First-principles data

At the GFN1-xTB (tight binding) level, B substituting for Si (site 3 of 3) in Si3C (Imm2) (1 in 24) shows a N(E) within ~0.4 eV of EF of 0.169 states/eV per atom.

At the GGA-PBEsol level, monoclinic HfO6SiSn (P2, #3) shows a density of 3.889 g/cm³, an avg. NN distance rNN of 1.760 Å, an a-axis length of 5.597 Å, a b-axis lattice constant of 6.310 Å, a c-axis lattice parameter of 5.710 Å and a conventional unit cell angle β of 116.9 °.